{"formula": "first transition state in the aqueous cleavage of the Si-Si bond of Si(OH)3-SiH3 (a cluster model of silicon) by water", "case": "4 further explicit waters, in pure water, associative path; at this point: Si-O forms", "xc": "ωB97M-V/SMD//B3LYP-D4", "WBI(Si–Si_leaving)": 0.90, "IAO charge on the central Si atom [e]": 1.52, "q_IAO(leaving Si) [e]": 0.30, "WBI of the forming Si–O bond": 0.23}
{"formula": "m-hafnium(IV) oxide", "case": "F_O–Fᵢ center, in its lowest form at each charge", "xc": "hybrid DFT (HSE06)", "remark": "the supercell may bias an open shell's anisotropy; not checked against measurements", "defect level E(0/-1) − Ev, hydrostatic strain with ΔV/V₀ = -1.5% [eV]": 5.696, "defect level E(0/-1) − Ev, hydrostatic strain with ΔV/V₀ = +1.5% [eV]": 5.599, "thermodynamic transition level ε(0/-1) relative to the valence band maximum under -2% biaxial strain in the (001) plane [eV]": 5.783, "thermodynamic transition level ε(0/-1) relative to the valence band maximum under +2% biaxial strain in the (001) plane [eV]": 5.551, "(0/-1) charge transition level above the VBM at -1% strain under uniaxial stress along [100] [eV]": 5.706, "(0/-1) charge transition level above the VBM at +1% strain under uniaxial stress along [100] [eV]": 5.573}
{"formula": "NbRh₃", "sg": "P6₃/mmc, No. 194", "case": "(10-10) top surface, current along [0001], single crystal with fully diffuse surfaces", "xc": "r2SCAN + a Boltzmann size-effect model", "remark": "not checked against measurements; its bulk resistivity comes from a calculation that missed its lab check", "295 K resistivity of a square nanowire, 5 nm × 5 nm cross-section [μΩ-cm]": 19.0, "295 K resistivity of a square nanowire, 10 nm × 10 nm cross-section [μΩ-cm]": 15.0, "295 K resistivity of a square nanowire, 20 nm × 20 nm cross-section [μΩ-cm]": 12.8}
{"formula": "fragmentation of surface-bound CH₂NH into CH₂ and NH adsorbates on ZrSi₂(021) (Si as the terminating layer, unit cell edges c < a < b)", "xc": "rev-vdW-DF2", "dTS(C-N), breaking bond [Å]": 1.75, "magnitude of the imaginary frequency at the transition state in the rigid-slab approximation [cm-1]": 394, "q_Bader(ads) at the TS [e]": -1.42, "ZPE correction to Ea,fwd [eV]": -0.10}
{"formula": "InGaZnO₄ with an amorphous structure", "case": "O atom (of a hydroxyl; neighbours Ga at 1.87 Å (which has 4 O), In at 2.27 Å (5 O); H at 0.993 Å; 0.99 Å from the defect) at an O vacancy holding two H (charge +2; as one H on metal and a hydroxyl; the missing O was bonded to 3 In and 1 Ga; nearest metals In at 2.1 Å, In at 2.2 Å, Ga at 2.3 Å, In at 2.4 Å and Ga at 3.4 Å)", "xc": "LAK on r2SCAN geometries", "remark": "such values missed their lab check; a learned potential made the glass", "¹⁷O QCC (C_Q) [MHz]": 5.50, "EFG tensor asymmetry": 0.84}
{"formula": "bare TiN(100)", "case": "full inhibitor layer of butyltrihydroxysilane (bound by Si(nBu)(OH)3 → SiC4H11O3* + ½ H2), 1.78 nm² cell, 5.6 molecules per nm²", "xc": "r2SCAN+rVV10", "remark": "this method missed its lab check on layers' densities and losses; its electronic state is in doubt", "mean reaction energy, ΔE_rxn, per molecule [eV]": -3.11, "reaction energy of re-inserting the least stable molecule into the layer [eV]": -3.31}
{"formula": "SiH3OCH3 adsorbed on Si-terminated NbSi2(10-12)", "xc": "optB88-vdW//rev-vdW-DF2", "remark": "the same calculation in rev-vdW-DF2 missed its lab check on binding energies; some starts fell apart, so it may be short-lived", "ΔG_ads (harmonic approximation, 200 °C, 10 Pa) [eV]": 0.36, "ΔG_ads (harmonic approximation, 300 °C, 10 Pa) [eV]": 0.65, "ΔG_ads (harmonic approximation, 400 °C, 10 Pa) [eV]": 0.93}
{"formula": "tungsten silicide (WSi₂)", "case": "(3 2 1̄)-oriented surface, C11b structure, unreconstructed, vicinal to (110), third lowest-energy edge termination in PBEsol at midway chemical potentials, whose least coordinated atom is W with 5 neighbours, with 1 fewer Si atom per period than the crystal and its terraces would have", "xc": "DFT-PBEsol", "remark": "not checked against measurements", "surface energy σ (chemical potentials midway between the pure elements' limits) [J/m2]": 3.2}
{"formula": "amorphous In-Ga-Zn-O (In:Ga:Zn = 2:1:1)", "case": "Ga atom (neighbours O at 1.82, 1.83 and 1.90 Å; H at 1.59 Å; nearest metal Ga at 3.07 Å; 1.59 Å from the defect) at an O vacancy holding one H (charge -1; as H on metal; the missing O was bonded to 2 In and 1 Ga; nearest metals In at 1.9 Å, Ga at 2.1 Å, In at 2.3 Å, Zn at 2.7 Å and Zn at 3.2 Å)", "xc": "HSE06 on r2SCAN geometries", "remark": "such values missed their lab check; a learned potential made the glass; it may ionize in a larger cell; metals trap two of the electrons, and in HSE06 such forms are almost never as stable as charge +1; the sign means little, as η is near 1", "⁷¹Ga quadrupole coupling C_Q (eQV_zz/h) [MHz]": 15.4, "EFG tensor asymmetry": 0.91}
{"formula": "amorphous In-Ga-Zn-O (In:Ga:Zn = 1:1:2)", "case": "Ga atom (bonded to 5 O; 3.19 Å from the defect) at an O vacancy holding two H (charge +2; as one H on metal and a hydroxyl; the missing O was bonded to 2 In and 2 Zn; nearest metals Zn at 1.8 Å, In at 2.1 Å, In at 2.4 Å, Zn at 3.0 Å and Ga at 3.4 Å)", "xc": "HSE06 on r2SCAN geometries", "remark": "such values missed their lab check; a learned potential made the glass; the sign means little, as η is near 1", "⁷¹Ga quadrupole coupling C_Q (eQV_zz/h) [MHz]": 18.0}
{"formula": "amorphous In-Ga-Zn-O (In:Ga:Zn = 2:2:1)", "case": "O atom (bonded to 1 In, 1 Ga and 1 Zn; 3.43 Å from the defect) at interstitial H (charge -1; as a hydroxyl; nearest metals Zn at 2.6 Å, In at 2.7 Å, In at 2.8 Å, In at 3.0 Å and Ga at 3.2 Å)", "xc": "DFT (r2SCAN)", "remark": "such values missed their lab check; a learned potential made the glass; metals trap two of the electrons, and in HSE06 such forms are almost never as stable as charge +1; includes a lasting rearrangement of the glass", "¹⁷O QCC (C_Q) [MHz]": 4.81, "EFG tensor asymmetry": 0.23}
{"formula": "gas-phase dissociative electron attachment e⁻ + Hf(NH2)(NMe2)2 → Hf(NMe2)2 + NH2⁻", "xc": "B2GP-PLYP-D3(BJ)//ωB97X-D3(BJ)", "remark": "not checked against measurements", "thermochemical threshold Eth(0 K) [eV]": 3.62}
{"formula": "tantalum heminitride (Ta₂N)", "sg": "P3̄1m, No. 162", "case": "Co diffusion by exchange with a vacancy, on Ta's site, paired with a vacancy of Ta", "xc": "RPBE on r2SCAN geometries", "transition-state cobalt magnetic moment [μ_B]": 0.76}
{"formula": "the gas-phase dissociative ionization e⁻ + PBr3 → PBr2 + Br⁺ + 2 e⁻", "xc": "ωB97M-V//ωB97X-D3(BJ)", "remark": "not checked against measurements", "thermochemical threshold Eth(0 K) [eV]": 14.24}
{"formula": "amorphous In-Ga-Zn-O (In:Ga:Zn = 5:1:3)", "case": "Zn atom (bonded to 4 O; 2.71 Å from the defect) at an O vacancy (charge 0; the missing O was bonded to 3 In and 1 Zn; nearest metals In at 1.7 Å, In at 1.8 Å, In at 2.7 Å, Zn at 2.7 Å and In at 3.6 Å)", "xc": "HSE06 on r2SCAN geometries", "remark": "such values missed their lab check; a learned potential made the glass", "⁶⁷Zn quadrupolar coupling constant C_Q [MHz]": -30.0}
{"formula": "clean Ge(001)-(2×1) surface", "case": "reaction SiH3CH3(g) → SiH2CH3* + H* (dissociative adsorption; SiH2CH3 goes to the Ga atom and H to the Ge atom) at the two atoms of one dimer (bare Ge and bare Ga), 2.56 nm² cell", "xc": "RPBE//r2SCAN+rVV10", "remark": "r2SCAN+rVV10 missed its lab check on barriers; one fragment hasn't reached its own site; other bonds change too", "reverse reaction barrier [eV]": 0.31}